| Crystal | Case | Functional | Remark | Result |
|---|---|---|---|---|
| an isolated pair of neutral Kr and I atoms | lowest electronic state found, relative to the separate atoms | scalar-relativistic Hartree-Fock | not checked against measurements | interatomic potential energy U(r) at r = 3.5 Å 0.110 eV |
| the third transition state in the aqueous cleavage of the In-O bond of In(OH)2(H2O)-OGa(OH)2(H2O) (a cluster model of an oxide of In, Ga, Zn or Sn, such as IGZO or ITO) by H3PO4 | 3 further explicit waters, etchant at 1 mol/L, a path on which the metal first binds the new group; at this point: In-O breaks | ωB97M-V/SMD//B3LYP-D4 | - | IAO charge on the central In atom 1.63 e; q_IAO(leaving O) -0.86 e |
| InGaZnO₄ quenched into the amorphous state at 270 K ps⁻¹ | O atom (bonded to 2 In and 1 Zn; 3.44 Å from the defect) at an O vacancy (charge +2; the missing O was bonded to 3 In; nearest metals In at 2.3 Å, In at 2.5 Å, In at 2.7 Å, In at 3.2 Å and Ga at 3.5 Å) | r2SCAN | not checked against measurements; a learned potential made the glass; without the cell's charged background, about 0.2 eV higher per unit of positive charge; with the core hole its sign may differ | initial-state O 1s core-level shift (CLS) from the mean O binding energy in the defect-free film -0.55 eV; defect-induced initial-state shift in the O 1s binding energy of the same atom 0.24 eV |
| amorphous gallium zinc oxide with an atomic Ga:Zn ratio of 1:5 | O atom (bonded to 1 Ga and 2 Zn; 2.93 Å from the defect) at an O vacancy (charge +2; the missing O was bonded to 1 Ga and 3 Zn; nearest metals Zn at 2.1 Å, Zn at 2.2 Å, Zn at 2.3 Å, Ga at 2.4 Å and Zn at 3.5 Å) | r2SCAN | not checked against measurements; a learned potential made the glass; includes a lasting rearrangement of the glass; without the cell's charged background, about 0.2 eV higher per unit of positive charge; with the core hole its sign may differ | initial-state O 1s core-level shift (CLS) from the mean O binding energy in the defect-free film -0.21 eV; defect-induced initial-state shift in the O 1s binding energy of the same atom 0.65 eV |
| the gas-phase dissociation Ru(Me-amd)(CO)2 → Ru(Me-amd)(CO) + CO | Me-amd: N,N'-dimethylacetamidinato | B2GP-PLYP-D3(BJ)//ωB97X-D3(BJ) | not checked against measurements | D_0 2.49 eV |
| an O vacancy with added 2 H near the interface of amorphous Al2O3 on amorphous InGaZn4O7 | 6.4 Å into the amorphous InGaZn4O7 from interface 1 | r2SCAN | one site in one model; the glass itself may hold the carrier; the passivant doesn't stay bonded at the defect; a nearby site is lower; a lower state of another sort isn't counted; includes a wider rearrangement of the stack; the same calculation in HSE06 missed its lab check | Fermi level above the amorphous InGaZn₄O₇ VBM at which charge states +4 and +2 have equal formation energy 1.09 eV |
| unpassivated W(110) surface | reaction MoCl4* → MoCl3* + Cl* (further dissociation; following MoCl5 → MoCl4* + Cl*; the grafted Mo is bonded to four W of the surface), 1.13 nm² cell | transition-state theory on r2SCAN+rVV10 | not checked against measurements | log₁₀ of the first-order rate constant for barrier crossing at 100 °C, in s⁻¹ 11.3; log₁₀ of the first-order rate constant for barrier crossing at 200 °C, in s⁻¹ 11.6; log₁₀ of the first-order rate constant for barrier crossing at 300 °C, in s⁻¹ 11.7; log₁₀ of the first-order rate constant for barrier crossing at 400 °C, in s⁻¹ 11.9 |
| gaseous [Mo(OMe)5]2 | - | PBE0-D3(BJ) | a ground state's spin is unsure | molecular dipole moment 0.00 D; E(HOMO) -5.67 eV; calculated E_gap (HOMO-LUMO) 3.64 eV; E_ZPE 1108.1 kJ mol⁻¹; entropy at 298 K and standard pressure 883 J/(mol K); harmonic wavenumber of the most intense infrared absorption 519 1/cm |
| gaseous GeMe3(OtBu) | name: (tert-butoxy)trimethylgermane | binary-encounter-Bethe (BEB) theory on Hartree-Fock orbitals with an ωB97M-V threshold | not checked against measurements | total ionization cross section at an incident electron energy of 10 eV 0.124 Å²; total ionization cross section at an incident electron energy of 12 eV 0.537 Å²; total ionization cross section at an incident electron energy of 15 eV 2.11 Å²; total ionization cross section at an incident electron energy of 20 eV 7.41 Å²; total ionization cross section at an incident electron energy of 30 eV 15.4 Å²; total ionization cross section at an incident electron energy of 50 eV 22.2 Å² |
| bare α-Al2O3(0001) | Cl atom (bonded to Zr, and to Al of the surface; Cl-Zr 2.62 Å, Cl-surface Al 2.27 Å; one of 2 alike) of intact adsorbed ZrCl4, coverage 0.73 per nm² | r2SCAN ΔSCF on r2SCAN+rVV10 geometries | not checked against measurements | ΔE_B(Cl 2p3/2) relative to Zr-bonded Cl in ZrCl₄ gas -1.41 eV; Cl 2p3/2 CLS in the initial-state approximation, relative to Cl bonded to Zr in isolated ZrCl₄ molecules -0.62 eV; core-hole screening part of the Cl 2p3/2 CLS relative to Cl bonded to Zr in an isolated ZrCl₄ molecule -0.79 eV |
| free-standing HfO₂ slab (parent phase: polar orthorhombic Pca21, orientation: (100), cation layers: 6) | polar axis c, with 4 H2O taken up on each face per 25 Å² cell | r2SCAN on r2SCAN+rVV10 geometries | not checked against measurements | E_rel w.r.t. monoclinic P21/c bulk and H₂O(g) at 0 K -202.0 meV per cation; energy of the parent bulk crystal relative to the bulk monoclinic (P21/c) phase 61.7 meV per cation |
| Ti-doped m-HfO₂ (P21/c), 12.5 cat% Ti | stress-free, one quasi-random Hf28Ti4O64 cell | r2SCAN+rVV10 | - | ECN(Ti) 6.0; d_mean(Ti), bond length 2.017 angstrom; ECN(Hf) 6.7; d_mean(Hf), bond length 2.121 angstrom; ECN(O) 3.4; d_mean(O), bond length 2.108 angstrom |
| amorphous In-Ga-Zn oxide (In:Ga:Zn = 5:1:6) | O atom (bonded to 2 In and 2 Zn at 2.04 to 2.28 Å), defect-free, quenched sample 3 | r2SCAN | such values missed their lab check; a learned potential made the glass | NQCC C_Q for ¹⁷O -2.08 MHz; asymmetry parameter of the nuclear quadrupole interaction 0.87 |
| [Zr(C₅H₇O₂)(OH)(H₂O)₄]2+ (solvent: water) | pentagonal bipyramidal, singlet, ligand bound by 2 carbonyl O; ligand, in any protonation state: acetylacetonate | B3LYP-D4/C-PCM with no outer waters | - | bond length from Zr to the ligand's carbonyl O 2.120 Å; Zr–O_OH distance 1.919 angstrom; shortest Zr–OH2 bond length 2.264 angstrom; maximum Zr–O(water) bond length 2.320 angstrom |
| beta-trisilicon tetranitride | aluminum–hydrogen complex (Al_Si–Hᵢ), charge 0, C1 symmetry | RPBE at r2SCAN's lattice | - | d(H–N) at the defect 1.069 angstrom; H...N separation between the hydrogen of the defect and the closest acceptor it points towards 1.667 angstrom |
| gas-phase ion-pair formation e⁻ + GaMe2(CH2SiMe3) → GaMe(CH2SiMe3)⁺ + CH3⁻ + e⁻ | - | PBE0-D3(BJ)//ωB97X-D3(BJ) | not checked against measurements | 0 K thermochemical limit for the reaction 8.80 eV |